Calculated properties

compound & case & theory & remark & total electron ionization (EI) cross-section maximum [Å²] \\
\hline
gaseous ZnMe(NEtMe) & name: (ethylmethylamido)(methyl)zinc & binary-encounter-Bethe (BEB) theory on G0W0 levels//ωB97X-D3(BJ) & this method missed its lab check & 17.6 \\